{"formula": "Sc2AgIn", "sg": "P4/mmm", "xc": "r2SCAN", "field gradient Vzz (In) [×10²¹ V/m²]": -7.83, "field gradient's asymmetry (In)": 0.00, "quadrupole coupling size (In) [MHz]": 146, "highest NQR line (In) [MHz]": 24.4}
{"formula": "Ba-In-Sn compound BaIn3Sn", "sg": "Imm2, #44", "xc": "r2SCAN", "nearest neighbours (In–Sn) [Å]": 2.85, "nearest neighbours (In–In) [Å]": 2.94, "nearest neighbours (Ba–In) [Å]": 3.78}
{"formula": "La8Ge5Sb", "sg": "I-4", "xc": "r2SCAN", "states at Fermi level with spin-orbit coupling [per eV per atom]": 0.72}
{"formula": "calcium scandium sulfide Ca2Sc3S6", "sg": "C2/m, #12", "xc": "r2SCAN", "width of hyperbolic range [eV]": 0.07, "mean interband ε2 from 800 to 2500 nm": 0.09}